Computed values

P42/nmc tetragonal Hf$_{0.5}$Zr$_{0.5}$O$_{2}$ containing 6.25% indium and 6.25% tantalum on the metal sites, 0 GPa, Hf$_{14}$Zr$_{14}$In$_{2}$Ta$_{2}$O$_{64}$ quasirandom supercell, single configuration / HSE (remark: the same calculation in r2SCAN+rVV10 missed its lab check) / mean static dielectric constant at fixed strain 67.5 / lowest principal low-frequency permittivity at constant strain, electronic plus ionic 18.1 / median principal value of the static relative permittivity tensor, constant strain 82.2 / largest principal static relative permittivity ε^S 102.1
low-density non-crystalline InGaZnO$_{4}$ (mass density 5.24 g/cm³), Zn atom (bonded to 4 O; 2.14 Å from the defect) at an O vacancy (charge 0; the missing O was bonded to 2 In and 2 Zn; nearest metals In at 1.7 Å, Zn at 1.9 Å, In at 2.1 Å, Zn at 2.1 Å and Ga at 3.4 Å) / LAK on r2SCAN geometries (remark: such values missed their lab check; a learned potential made the glass) / zinc-67 quadrupolar coupling C_Q 35.0 MHz
TiO$_{2}$:Y,F (rutile, 1 Y_Ti + 1 F_O in 16 f.u.), most stable configuration found, cell and ions fully relaxed, Cm symmetry / GGA-PBEsol (remark: not checked against measurements; the rutile cell can't hold a distortion that may lower it) / lowest optical phonon frequency at q = 0 (48-atom cell, no non-analytic correction) 30 cm-1 / highest long-wavelength optical phonon frequency (48-atom cell, no longitudinal-transverse splitting) 812 cm-1
OH-terminated SiO$_{2}$(101) (α-cristobalite, single silanols, 4.9 OH nm⁻²), etch step (*O)3Si(CF3) + HF(g) → (*O)2SiF(CF3) + *OH (HF breaking the Si-O back bond), simulation cell of 1.63 nm² / transition-state theory on HSE06-D3(BJ)//r2SCAN+rVV10 with a ωB97M-V cluster correction (remark: r2SCAN+rVV10 missed its lab check on barriers) / log10 of the reaction rate per free site in s⁻¹ from the gas phase at 1 Torr and 25 °C -14.9 / log10 of the reaction rate per free site in s⁻¹ from the gas phase at 1 Torr and 250 °C -7.5 / log10 of the reaction rate per free site in s⁻¹ from the gas phase at 1 Torr and 600 °C -3.5 / base-10 logarithm of the first-order rate constant in s⁻¹ for reaction of the adsorbed reactant at 25 °C -12.3 / base-10 logarithm of the first-order rate constant in s⁻¹ for reaction of the adsorbed reactant at 250 °C -1.8 / base-10 logarithm of the first-order rate constant in s⁻¹ for reaction of the adsorbed reactant at 600 °C 3.8
Rh (Fm-3m), Au on Rh's site at the coherent twin boundary on (111) / RPBE on r2SCAN geometries (remark: not checked against measurements) / segregation energy at the site closest to the fault plane (negative = bound) -0.018 eV
one Al atom on free-standing monolayer 1H-WSe2 with a vacancy of one W and three of its Se neighbours (cut from the upper face), where it lands from below / r2SCAN+rVV10 / Bader partial charge of aluminum 1.75 e / local magnetic moment on the Al atom from Hirshfeld partitioning 0.10 μ_B / spin moment of the whole cell (N↑ − N↓) 1 μ_B / nearest-neighbour Al–Se distance 2.43 Å / nearest-neighbour Al–W distance 2.66 Å
adsorbate-free CoSi$_{2}$(111) cut to expose an intact Si-Co-Si sandwich layer, Si atom (in C2H8NSi; bonded to 2 H and N, and to Co of the surface) of reacted SiH3(NMe2) (split into C2H8NSi (on Co and Si) and H (on Co and Si)), surface concentration Γ = 0.91 nm⁻² / RPBE ΔSCF on r2SCAN+rVV10 geometries (remark: its lab check passed, but had no case like this; other products may be lower) / Si 2p3/2 core-level binding energy (CLBE, Fermi-level reference, aligned to one measured peak) 100.20 eV / E$_{B}$(Si 2p3/2) − E$_{B}$(substrate Si 2p3/2) 0.71 eV
the gas-phase dissociative electron attachment e⁻ + SnHMe → SnH + CH3⁻ / ωB97M-V//ωB97X-D3(BJ) (remark: not checked against measurements) / reaction threshold energy from thermochemistry at 0 K 2.25 eV
free-standing Hf$_{0.5}$Zr$_{0.5}$O$_{2}$ slab (parent phase: polar orthorhombic Pca21, orientation: (001), cation layers: 6), polar axis c, Hf and Zr in alternate planes, 1×2 cell, with 2 × (OH⁻ added on the positive face and H⁺ added on the negative face), doped with 2 La for Hf and 1 O vacancy per 53 Å² cell, dopants in the outermost cation layer at the polarization's negative face / LDA on r2SCAN+rVV10 geometries (remark: not checked against measurements; sensitive to the arrangement of H) / doping-induced change in the vacuum level difference (positive polar surface minus negative polar surface) 0.34 eV
OH/H$_{2}$O-terminated GaN(0001) (3:1 ratio, all surface Ga atoms capped), band of the O-H stretch of hydrogen-bonded OH2 bonded to Ga (the 3rd highest in wavenumber of 5 such; one mode per cell), in-plane cell area of 1.0 nm² / GGA-PBEsol (remark: the slab has an unscreened polarization field) / average bond length for the stretching mode 1.038 Å
Pd3/W(110), most favorable adsorption geometry found, cluster unreacted with the surface / RPBE (remark: the same calculation in r2SCAN+rVV10 missed its lab check; this method wrongly makes the bulk metal magnetic) / per-atom energy with the bulk metal as zero -0.90 eV
solid Mo(C6H6)2, molecular crystal, space group Pa-3, 4 formula units per primitive cell, hypothetical packing copied from the Cr analogue / rev-vdW-DF2 (remark: this method missed its lab check on differences between like compounds; probably too high, as the crystal has no thermal expansion or disorder; the crystal wasn't fully relaxed) / Δ$_{sub}$S at 298 K and 1 bar 176 J/(mol K)